DFT results

| crystal | system | theory | remark | result |
|---|---|---|---|---|
| CH3CH2I(a) → C2H5(a) + I(a) on Ru(0001) precovered with 1.3 2,3-dimethylbutadiene/nm² | 1.59 nm² cell, dmbd: 2,3-dimethylbutadiene | harmonic transition-state theory on r²SCAN+rVV10//rev-vdW-DF2 | the same calculation in rev-vdW-DF2 missed its lab check on clean surfaces' barriers; further bonds break past the saddle | log10 of the forward rate constant in s⁻¹ (200 °C) 11.6; log10 of the forward rate constant in s⁻¹ (300 °C) 11.8; log10 of the forward rate constant in s⁻¹ (400 °C) 12.0; log10 of the backward rate constant in s⁻¹ (300 °C, per site at unit coverages) -2.9 |
| reaction RhCp(CO)* → Rh(Cp)* + CO* on Rh(100) | - | harmonic transition-state theory on RPBE//rev-vdW-DF2 | a ligand is bound by another atom than usual; an adsorbate's ring lies on the surface, and has nearly left its metal | log10 of the forward rate constant in s⁻¹ (200 °C) 12.7; log10 of the forward rate constant in s⁻¹ (300 °C) 12.7; log10 of the forward rate constant in s⁻¹ (400 °C) 12.8 |